compound; space group; case; method; remark; result
Mg3CuZn2; P4/mmm, #123; -; r²SCAN; -; average volume per atom 16.6 Å3/atom
AgLi2PS4; I-42m, #121; +2.25% shear strain between [100] and [001]; HSE06; -; "mean NN distance 2.208 Å; shortest Ag nearest-neighbour distance 2.611 Å; longest center-to-vertex distance in the Ag coordination polyhedron 2.620 Å"
NaVCl3; P6_3/mmc, #194; -; HSE06; not the ground state; theoretical bandgap 2.46 eV
TiGaTa2C4; P2/m, #10; -; r²SCAN; -; density of states N(E) averaged over approximately EF ± 0.2 eV 0.205 states/eV per atom
SrZnSi3; I4mm; -; r²SCAN+SOC; -; theoretical bandgap 0.00 eV
RbNaCa2AsSb; P4mm, #99; -; LDA; -; effective mass of electrons 0.50 m_e
CdSnO3; Pnma, #62; -; PBEsol; -; min. optical phonon freq. at Γ (imag. as negative) 37.09 cm^-1
Rb4SeTe; R-3m, #166; -; PET-OMat-S (machine-learned potential); -; bulk modulus 13 GPa
H2GaBr5; P1; -; PET-OMat-S+D3(BJ) (machine-learned potential); without LO-TO splitting; maximum zone-center phonon frequency (no LO-TO splitting) 2246 cm^-1
ZnTlAlSeS2Te; P1; -; PET-OMat-S (machine-learned potential); -; bulk modulus 31 GPa
Rb2NaInBr4; P2/m, #10; -; rMS-RPBEl; -; effective mass of electrons 0.72 m_e
V2Pd; P4/nmm, #129; -; PBEsol; -; average volume per atom 13.5 Å3/atom
SrSnS2; R-3m; -; PET-OMat-S (machine-learned potential); -; bulk modulus 50 GPa
RbBa2AgBr6; R3, #146; -; PBEsol; -; formation energy per atom -1.81 eV/atom
Pd2AuIn; P4/mmm, #123; -; r²SCAN; -; average volume per atom 16.7 Å3/atom
Y2AuGe; Amm2, #38; -; PBEsol; -; formation energy per atom -0.93 eV/atom
Zr2HfN3; Immm, #71; on the lattice of Zr2NbN3; PBEsol; -; "electron-phonon coupling constant λ 0.633; electronic mean free path ℓ at 300 K 6.815 nm"
CdPbF6; R-3, #148; -1.5% biaxial strain in the (0001) plane; OFR2; -; "strain energy 0.946 meV/atom; average of the two in-plane principal stresses (tension taken as positive) -0.418 GPa"
Ru5Ni; P-6m2, #187; on the lattice of Ru5Pt; rev-vdW-DF2; -; density of states N(E) averaged over approximately EF ± 0.2 eV 1.090 states/eV per atom
Al2PSb; R3m; at 2 GPa; HSE06; -; theoretical direct band gap 1.153 eV
RbScMnCl6; P312, #149; -; r²SCAN+rVV10; -; largest on-site spin moment 4.558 μ_B
BaMg2Sb2; I4/mmm, #139; -; MS2; -; theoretical direct band gap 0.683 eV
TaIrSn; F-43m, #216; -; MS2; doubtful: it includes the strain energy of another functional's geometry; formation energy per atom -0.53 eV/atom
Li2CsCl3; Immm; -; r²SCAN; -; average volume per atom 24.3 Å3/atom